compound  symmetry  theory  remark  result
rhombohedral Ca$_3$TeO$_6$  R$\bar{3}$, no. 148  r2SCAN  -  electron self-trapping energy 0.72 eV; depth of the self-trapped electron's level 2.21 eV; self-trapping energy of an electron on a metal or metalloid 0.72 eV
YAlO3  Pnma  r2SCAN  -  electron self-trapping energy 0.44 eV; depth of the self-trapped electron's level 1.48 eV
tetragonal Cu$_3$VO$_4$  I$\bar{4}$2m, no. 121  r2SCAN  no self-trapped carrier was found  electron self-trapping energy 0.00 eV
rhombohedral Ta$_7$O$_{13}$N$_3$  R3m, no. 160  r2SCAN  -  electron self-trapping energy 0.44 eV; depth of the self-trapped electron's level 1.11 eV; self-trapping energy of an electron on a metal or metalloid 0.44 eV
TiO2  Pmmn  r²SCAN+rVV10  -  electron self-trapping energy 0.15 eV; depth of the self-trapped electron's level 0.58 eV; depth of the level of an electron self-trapped on Ti 0.58 eV
phenacite-type Li$_2$WO$_4$  -  r2SCAN  -  electron self-trapping energy 1.08 eV; depth of the self-trapped electron's level 2.37 eV; depth of the level of an electron self-trapped on W 2.37 eV
orthorhombic Na$_2$TiO$_3$  Cmc2$_1$, no. 36  r2SCAN  -  electron self-trapping energy 0.84 eV; depth of the self-trapped electron's level 1.98 eV; depth of the level of an electron self-trapped on Ti 1.98 eV
CaGeO$_3$ perovskite  Pnma, no. 62  r2SCAN  no self-trapped carrier was found  electron self-trapping energy 0.00 eV
monoclinic LaTaO$_4$  -  r2SCAN  -  electron self-trapping energy 0.51 eV; depth of the self-trapped electron's level 1.83 eV; depth of the level of an electron self-trapped on Ta 1.83 eV
alphaII-VO(PO$_4$)  -  r²SCAN+rVV10  -  electron self-trapping energy 0.51 eV; depth of the self-trapped electron's level 1.20 eV
rhombohedral Sn$_5$(PO$_4$)$_6$  R3, no. 146  r2SCAN  -  electron self-trapping energy 1.35 eV; depth of the self-trapped electron's level 3.12 eV; depth of the level of an electron self-trapped on Sn 3.12 eV
In2MoO6  P321  r2SCAN  -  electron self-trapping energy 0.24 eV; depth of the self-trapped electron's level 0.77 eV
orthorhombic TaNb$_2$O$_7$F  Pmmn, no. 59  r2SCAN  no self-trapped carrier was found  electron self-trapping energy 0.00 eV
V5O8(PO4)3  P-4  r²SCAN+rVV10  -  electron self-trapping energy 0.38 eV; depth of the self-trapped electron's level 1.01 eV
orthorhombic Tl$_2$WO$_6$  Aea2, no. 41  r2SCAN  no self-trapped carrier was found  electron self-trapping energy 0.00 eV
Bi2Si3O9  P63/m  r2SCAN  -  electron self-trapping energy 0.46 eV; depth of the self-trapped electron's level 1.83 eV; self-trapping energy of an electron on a metal or metalloid 0.46 eV
triclinic Na$_2$MoO$_4$  P$\bar{1}$, no. 2  r2SCAN  -  electron self-trapping energy 1.08 eV; depth of the self-trapped electron's level 2.31 eV; depth of the level of an electron self-trapped on Mo 2.31 eV
cubic CaPd$_3$Ti$_4$O$_{12}$  Im$\bar{3}$, no. 204  r2SCAN  -  electron self-trapping energy 0.12 eV; depth of the self-trapped electron's level 0.79 eV
tetragonal Tl$_6$W$_2$TeO$_{18}$  P4$_2$/mnm, no. 136  r²SCAN+rVV10  no self-trapped carrier was found  electron self-trapping energy 0.00 eV
monoclinic Ba$_2$LaTaO$_6$  P2$_1$/c, no. 14  r2SCAN  -  electron self-trapping energy 0.14 eV; depth of the self-trapped electron's level 0.79 eV; depth of the level of an electron self-trapped on Ta 0.79 eV
NaAg3Ge2O6  P6322  r2SCAN  no self-trapped carrier was found  electron self-trapping energy 0.00 eV
RbBaSrYTi4O12  P2/c  r2SCAN  -  electron self-trapping energy 0.83 eV; depth of the self-trapped electron's level 1.97 eV; depth of the level of an electron self-trapped on Ti 1.97 eV
orthorhombic CsNaWOF$_6$  Cmc2$_1$, no. 36  r2SCAN  -  electron self-trapping energy 1.19 eV; depth of the self-trapped electron's level 2.49 eV; self-trapping energy of an electron on a metal or metalloid 1.19 eV
InTi2(PO4)3  R-3c  r2SCAN  -  electron self-trapping energy 0.62 eV; depth of the self-trapped electron's level 1.42 eV
hexagonal Zn$_2$Mo$_3$O$_8$  P6$_3$mc, no. 186  r2SCAN  -  electron self-trapping energy 0.37 eV; depth of the self-trapped electron's level 0.84 eV
rhombohedral Sn$_5$V$_6$O$_{24}$  R3, no. 146  r2SCAN  -  electron self-trapping energy 0.67 eV; depth of the self-trapped electron's level 1.63 eV; depth of the level of an electron self-trapped on V 1.63 eV
orthorhombic Sr$_2$BiVO$_6$  Cmc2$_1$, no. 36  r2SCAN  -  electron self-trapping energy 0.92 eV; depth of the self-trapped electron's level 1.95 eV; self-trapping energy of an electron on a metal or metalloid 0.92 eV
orthorhombic Cu$_4$CdZnGe$_2$O$_8$  Pbcm, no. 57  r2SCAN  no self-trapped carrier was found  electron self-trapping energy 0.00 eV
monoclinic LiAg$_3$Ti$_2$O$_6$  C2/m, no. 12  r2SCAN  no self-trapped carrier was found  electron self-trapping energy 0.00 eV
monoclinic Cs$_4$KSnWO$_3$F$_9$  Pm, no. 6  r2SCAN  -  electron self-trapping energy 1.62 eV; depth of the self-trapped electron's level 3.65 eV; self-trapping energy of an electron on a metal or metalloid 1.62 eV
monoclinic Ag$_3$TaO$_4$  C2/c, no. 15  r2SCAN  no self-trapped carrier was found  electron self-trapping energy 0.00 eV
rhombohedral KTh$_2$(PO$_4$)$_3$  R$\bar{3}$c, no. 167  r2SCAN  -  electron self-trapping energy 1.11 eV; depth of the self-trapped electron's level 2.47 eV; depth of the level of an electron self-trapped on Th 2.47 eV